formula & symmetry & method & result \\
\hline
monoclinic barium aluminum niobium oxide BaAlNbO$_5$ & C2/c & DFT (r2SCAN) & number of electrons in occupied 2p states per O atom 5.1; mean energy of the filled oxygen 2p states measured from the valence band edge -1.98 eV \\
triclinic rubidium mercury manganese chloride RbHg$_2$MnCl$_8$ & P$\bar{1}$ & r²SCAN+U+rVV10 shifted to the HSE06 gap & principal refractive index at 589 nm (axis inclined 15° to c) 1.94; refractive index at 589 nm nearly normal to the ac plane 2.12; refractive index at 589 nm for light polarized at 24° to a 2.19 \\
rhombohedral thallium uranium plutonium telluride Tl$_4$UPu$_3$Te$_8$ & R$\bar{3}$m & r²SCAN+rVV10 & energy above hull (E$_{hull}$) 0.0 meV atom⁻¹; cohesive energy (E$_{coh}$) 3.91 eV/atom; crystal density 8.20 g/cm3 \\
tetragonal intermetallic NbPd$_5$Zn & P4/mmm & DFT (r2SCAN) & average interband ε₂ between 800 and 2500 nm 16 \\